Calculated properties

Formula; Space group; Case; Theory; Remark; Result
Cu₂ZnSiO₄; #12; -; DFT-r2SCAN; doubtful; harmonic mean of the directional hole effective masses 2.153 m_e
TiCu₂; #227; -; DFT-PBEsol; -; atomic volume 13.2 A^3/atom
SrCaMgTeO₆; #8; -; HLE16; -; "average high-frequency dielectric constant 3.266; long-wavelength index of refraction (isotropic average) 1.807"
TaV₃P₂; #107; -; DFT (LDA); -; atomic volume 12.9 A^3/atom
In₄Ga₃P₃As₄; #160; -3% strain applied along the [0001] axis; PBE0; -; atomic volume 24.4 A^3/atom
Cs2MoOCl5; I4mm; -; DFT-HSE06; -; highest spin magnetic moment among all atomic sites 0.485 μB
VSnO4; I41md; -; GAM; -; formation energy per atom -1.66 eV atom⁻¹
LaRu₂GeP; #107; +2% equibiaxial strain in (001); BLYP; -; mean density of states in a window of roughly ±0.2 eV centred on E_F 0.429 states/eV per atom